{"formula": "Cs2PdAs2", "sg": "Cmcm", "xc": "r2SCAN+SOC", "remark": "The undoped crystal's own electrons and holes change the coefficient by 10 μV/K or more up to 10¹⁹ per cm³ at 900 K, and the second set's often at heavier doping and lower temperature too. Those values hang on the gap, and on giving electrons and holes the same relaxation time. r2SCAN usually makes a gap too narrow. HSE06 gives these bands a gap of 1.40 eV", "undoped conductivity over relaxation time (a, 600 K) [×10¹⁸ per Ω m s]": 0.0013, "undoped conductivity over relaxation time (a, 900 K) [×10¹⁸ per Ω m s]": 0.056, "undoped conductivity over relaxation time (b, 600 K) [×10¹⁸ per Ω m s]": 0.00035, "undoped conductivity over relaxation time (b, 900 K) [×10¹⁸ per Ω m s]": 0.014, "undoped conductivity over relaxation time (c, 600 K) [×10¹⁸ per Ω m s]": 0.0016, "undoped conductivity over relaxation time (c, 900 K) [×10¹⁸ per Ω m s]": 0.062}
{"formula": "TiP-type HfAs", "sg": "P63/mmc", "xc": "HSE06+SOC", "undoped conductivity over relaxation time (a, 300 K) [×10¹⁸ per Ω m s]": 170, "undoped conductivity over relaxation time (a, 600 K) [×10¹⁸ per Ω m s]": 180, "undoped conductivity over relaxation time (a, 900 K) [×10¹⁸ per Ω m s]": 190, "undoped conductivity over relaxation time (c, 300 K) [×10¹⁸ per Ω m s]": 84, "undoped conductivity over relaxation time (c, 600 K) [×10¹⁸ per Ω m s]": 86, "undoped conductivity over relaxation time (c, 900 K) [×10¹⁸ per Ω m s]": 91}
{"formula": "HoCuGe", "sg": "P6_3/mmc", "xc": "HSE06", "undoped conductivity over relaxation time (300 K) [×10¹⁸ per Ω m s]": 180, "undoped conductivity over relaxation time (600 K) [×10¹⁸ per Ω m s]": 180, "undoped conductivity over relaxation time (900 K) [×10¹⁸ per Ω m s]": 180}
{"formula": "As2Se2S", "sg": "R3m", "xc": "HSE06+SOC", "undoped conductivity over relaxation time (600 K) [×10¹⁸ per Ω m s]": 0.00085, "undoped conductivity over relaxation time (900 K) [×10¹⁸ per Ω m s]": 0.039}
{"formula": "LuCuSn", "sg": "P6_3mc", "xc": "r2SCAN+SOC", "remark": "The undoped crystal's own electrons and holes change the coefficient by 10 μV/K or more up to 10²¹ per cm³ at 300 K, up to 10²¹ at 600 K and up to 10²¹ at 900 K, and the second set's often at heavier doping and lower temperature too. Those values, of which some even have their sign reversed, hang on the overlap, and on giving electrons and holes the same relaxation time. r2SCAN can close a real gap. HSE06 gives these bands no gap", "undoped conductivity over relaxation time (300 K) [×10¹⁸ per Ω m s]": 110, "undoped conductivity over relaxation time (600 K) [×10¹⁸ per Ω m s]": 110, "undoped conductivity over relaxation time (900 K) [×10¹⁸ per Ω m s]": 110}
{"formula": "TbRuAsO", "sg": "P4/nmm", "xc": "r2SCAN+SOC", "remark": "The undoped crystal's own electrons and holes change the coefficient by 10 μV/K or more up to 10²¹ per cm³ at 300 K, up to 10²¹ at 600 K and up to 10²¹ at 900 K, and the second set's often at heavier doping and lower temperature too. Those values hang on the overlap, and on giving electrons and holes the same relaxation time. r2SCAN can close a real gap. In the DFT code and without spin-orbit coupling, HSE06 gives these bands no gap", "undoped conductivity over relaxation time (300 K) [×10¹⁸ per Ω m s]": 150, "undoped conductivity over relaxation time (600 K) [×10¹⁸ per Ω m s]": 150, "undoped conductivity over relaxation time (900 K) [×10¹⁸ per Ω m s]": 150}
{"formula": "Ag2CdGeO4", "sg": "I-4", "xc": "r2SCAN+SOC", "remark": "The undoped crystal's own electrons and holes change the coefficient by 10 μV/K or more up to 10²⁰ per cm³ at 300 K, up to 10²⁰ at 600 K and up to 10²¹ at 900 K, and the second set's often at heavier doping and lower temperature too. Those values, of which some even have their sign reversed, hang on the overlap, and on giving electrons and holes the same relaxation time. r2SCAN can close a real gap. HSE06 gives these bands a gap of 0.83 eV", "undoped conductivity over relaxation time (300 K) [×10¹⁸ per Ω m s]": 3.6, "undoped conductivity over relaxation time (600 K) [×10¹⁸ per Ω m s]": 5.8, "undoped conductivity over relaxation time (900 K) [×10¹⁸ per Ω m s]": 8.7}
{"formula": "antiperovskite PdCu3N", "xc": "r2SCAN+SOC", "remark": "The undoped crystal's own electrons and holes change the coefficient by 10 μV/K or more up to 10²⁰ per cm³ at 300 K, up to 10²¹ at 600 K and up to 10²¹ at 900 K, and the second set's often at heavier doping and lower temperature too. Those values, of which some even have their sign reversed, hang on the overlap, and on giving electrons and holes the same relaxation time. r2SCAN can close a real gap. HSE06 gives these bands no gap", "undoped conductivity over relaxation time (300 K) [×10¹⁸ per Ω m s]": 29, "undoped conductivity over relaxation time (600 K) [×10¹⁸ per Ω m s]": 38, "undoped conductivity over relaxation time (900 K) [×10¹⁸ per Ω m s]": 50}
{"formula": "Cu2ZnSnSe3S", "sg": "P1", "xc": "r2SCAN+SOC", "remark": "The undoped crystal's own electrons and holes change the coefficient by 10 μV/K or more up to 10¹⁸ per cm³ at 300 K, up to 10¹⁹ at 600 K and up to 10²⁰ at 900 K, and the second set's often at heavier doping and lower temperature too. Those values, of which some even have their sign reversed, hang on the gap, and on giving electrons and holes the same relaxation time. r2SCAN usually makes a gap too narrow. HSE06 gives these bands a gap of 0.86 eV", "undoped conductivity over relaxation time (300 K) [×10¹⁸ per Ω m s]": 0.040, "undoped conductivity over relaxation time (600 K) [×10¹⁸ per Ω m s]": 0.55, "undoped conductivity over relaxation time (900 K) [×10¹⁸ per Ω m s]": 1.6}
{"formula": "CuSi2P3", "sg": "Cc", "xc": "HSE06+SOC", "undoped conductivity over relaxation time (best conducting, 600 K) [×10¹⁸ per Ω m s]": 0.0015, "undoped conductivity over relaxation time (best conducting, 900 K) [×10¹⁸ per Ω m s]": 0.063, "undoped conductivity over relaxation time (second, 600 K) [×10¹⁸ per Ω m s]": 0.00036, "undoped conductivity over relaxation time (second, 900 K) [×10¹⁸ per Ω m s]": 0.019, "undoped conductivity over relaxation time (third, 600 K) [×10¹⁸ per Ω m s]": 0.00036, "undoped conductivity over relaxation time (third, 900 K) [×10¹⁸ per Ω m s]": 0.016}
{"formula": "BiO2", "sg": "C2/c", "xc": "r2SCAN+SOC", "undoped conductivity over relaxation time (best conducting, 900 K) [×10¹⁸ per Ω m s]": 0.0011, "undoped conductivity over relaxation time (second, 900 K) [×10¹⁸ per Ω m s]": 0.00070, "undoped conductivity over relaxation time (third, 900 K) [×10¹⁸ per Ω m s]": 0.00042}
{"formula": "sulvanite Cu3NbS4", "sg": "P-43m", "xc": "r2SCAN+SOC", "undoped conductivity over relaxation time (900 K) [×10¹⁸ per Ω m s]": 0.00019}